| crystal | symmetry | functional | electrical resistivity at 300 K [uOhm cm] |
|---|---|---|---|
| Zr$_{3}$CN$_{2}$ | P$\bar{3}$m1 | r2SCAN meta-GGA | 15.8 |
| IrAl$_{3}$ | P6$_{3}$/mmc | r2SCAN meta-GGA | 25.8 |
| LaPtSb | P6$_{3}$mc | r2SCAN meta-GGA | 72.0 |
| BaGa$_{4}$ | I4/mmm | r2SCAN meta-GGA | 21.6 |